{"formula": "indium gallium oxide (amorphous, 3 In per 1 Ga)", "case": "In atom (bonded to 5 O; to 6 O without the defect; 2.52 Å from the defect) at an O vacancy with one H 2.6 Å away (charge -1; as H on metal; the missing O was bonded to 3 In; the metals nearest to the vacant site are In at 1.6 Å, In at 2.2 Å, In at 2.5 Å, In at 2.8 Å and Ga at 3.0 Å)", "xc": "LAK on r2SCAN geometries", "remark": "such values missed their lab check, which had only other elements; a learned potential made the glass; it may ionize in a larger cell; metals trap two of the electrons, and in HSE06 such forms are almost never as stable as charge +1", "¹¹⁵In nuclear quadrupole coupling constant (C_Q) [MHz]": 233}
{"formula": "low-density non-crystalline InGaZnO4 (mass density 4.75 g/cm³)", "case": "In atom (bonded to 5 O and 1 H; to 6 O without the defect; 1.93 Å from the defect) at an O vacancy holding two H (charge 0; as two H on metals; the missing O was bonded to 1 In and 3 Zn; nearest metals Zn at 1.8 Å, In at 1.9 Å, Zn at 2.0 Å, Zn at 3.2 Å and Zn at 3.2 Å)", "xc": "LAK on r2SCAN geometries", "remark": "such values missed their lab check, which had only other elements; a learned potential made the glass; includes a lasting rearrangement of the glass", "¹¹⁵In nuclear quadrupole coupling constant (C_Q) [MHz]": -113}
{"formula": "amorphous mixed oxide of indium, gallium and zinc in the atomic proportions 4:1:1", "case": "In atom (bonded to 6 O at 2.16 to 2.41 Å), no defects, quench #5", "xc": "HSE06 on r2SCAN geometries", "remark": "such values missed their lab check, which had only other elements; a learned potential made the glass", "¹¹⁵In nuclear quadrupole coupling constant (C_Q) [MHz]": 282}
{"formula": "amorphous mixed oxide of indium, gallium and zinc in the atomic proportions 1:1:2", "case": "In atom (bonded to 5 O at 2.06 to 2.41 Å), no defects, quench #8", "xc": "HSE06 on r2SCAN geometries", "remark": "such values missed their lab check, which had only other elements; a learned potential made the glass", "¹¹⁵In nuclear quadrupole coupling constant (C_Q) [MHz]": -228}
{"formula": "indium zinc oxide (amorphous, 2 In per 1 Zn)", "case": "In atom (bonded to 6 O; 2.78 Å from the defect) at interstitial H (charge +1; as a hydroxyl; nearest metals In at 2.5 Å, In at 2.6 Å, Zn at 2.7 Å, In at 2.8 Å and Zn at 2.9 Å)", "xc": "LAK on r2SCAN geometries", "remark": "such values missed their lab check, which had only other elements; a learned potential made the glass", "¹¹⁵In nuclear quadrupole coupling constant (C_Q) [MHz]": 166}
{"formula": "amorphous In-Ga-Zn oxide (In:Ga:Zn = 2:1:2)", "case": "In atom (bonded to 5 O and 1 H; to 6 O without the defect; 1.97 Å from the defect) at an O vacancy holding one H (charge +1; as H on metal; the missing O was bonded to 2 In and 1 Zn; nearest metals In at 2.0 Å, Zn at 2.1 Å, In at 2.1 Å, Zn at 2.9 Å and Ga at 3.6 Å)", "xc": "HSE06 on r2SCAN geometries", "remark": "such values missed their lab check, which had only other elements; a learned potential made the glass", "¹¹⁵In nuclear quadrupole coupling constant (C_Q) [MHz]": -43}
{"formula": "amorphous mixed oxide of indium, gallium and zinc in the atomic proportions 2:3:1", "case": "In atom (bonded to 6 O; 3.33 Å from the defect) at an O vacancy holding one H (charge +1; as H on metal; the missing O was bonded to 1 In, 1 Ga and 2 Zn; nearest metals Zn at 1.9 Å, Zn at 2.0 Å, Ga at 2.1 Å, In at 2.4 Å and In at 3.3 Å)", "xc": "LAK on r2SCAN geometries", "remark": "such values missed their lab check, which had only other elements; a learned potential made the glass", "¹¹⁵In nuclear quadrupole coupling constant (C_Q) [MHz]": 151}
{"formula": "indium gallium oxide (amorphous, 1 In per 2 Ga)", "case": "In atom (bonded to 6 O; 3.50 Å from the defect) at interstitial H (charge -1; as H on metal; nearest metals Ga at 1.6 Å, In at 2.5 Å, Ga at 2.7 Å, Ga at 2.8 Å and In at 3.5 Å)", "xc": "HSE06 on r2SCAN geometries", "remark": "such values missed their lab check, which had only other elements; a learned potential made the glass; usually not the lowest form at this charge; includes a lasting rearrangement of the glass", "¹¹⁵In nuclear quadrupole coupling constant (C_Q) [MHz]": -138}
{"formula": "amorphous mixed oxide of indium, gallium and zinc in the atomic proportions 3:2:1", "case": "In atom (bonded to 6 O at 2.05 to 2.55 Å), no defects, quench #6", "xc": "r2SCAN", "remark": "such values missed their lab check, which had only other elements; a learned potential made the glass; the sign means little, as η is near 1", "¹¹⁵In nuclear quadrupole coupling constant (C_Q) [MHz]": 279, "quadrupole asymmetry parameter η": 0.99}
{"formula": "indium gallium oxide (amorphous, 2 In per 1 Ga)", "case": "In atom (bonded to 5 O and 1 H; to 5 O without the defect; 2.08 Å from the defect) at an O vacancy holding one H (charge +1; as H on metal; the missing O was bonded to 2 In and 1 Ga; nearest metals Ga at 1.9 Å, In at 2.1 Å, In at 2.7 Å, In at 3.3 Å and In at 3.5 Å)", "xc": "LAK on r2SCAN geometries", "remark": "such values missed their lab check, which had only other elements; a learned potential made the glass; the sign means little, as η is near 1", "¹¹⁵In nuclear quadrupole coupling constant (C_Q) [MHz]": 296}
{"formula": "indium gallium oxide (amorphous, 1 In per 1 Ga)", "case": "In atom (bonded to 6 O at 2.10 to 2.55 Å), no defects, quench #5", "xc": "HSE06 on r2SCAN geometries", "remark": "such values missed their lab check, which had only other elements; a learned potential made the glass", "¹¹⁵In nuclear quadrupole coupling constant (C_Q) [MHz]": 280}
{"formula": "amorphous mixed oxide of indium, gallium and zinc in the atomic proportions 2:1:3", "case": "In atom (neighbours O at 1.98, 2.05 and 2.06 Å; nearest metal Ga at 3.29 Å; 2.38 Å from the defect) at an O vacancy (charge +2; the missing O was bonded to 2 In and 2 Zn; nearest metals In at 2.4 Å, In at 2.4 Å, Zn at 2.6 Å, Zn at 3.4 Å and Zn at 3.5 Å)", "xc": "HSE06 on r2SCAN geometries", "remark": "such values missed their lab check, which had only other elements; a learned potential made the glass", "¹¹⁵In nuclear quadrupole coupling constant (C_Q) [MHz]": 678, "quadrupole asymmetry parameter η": 0.44}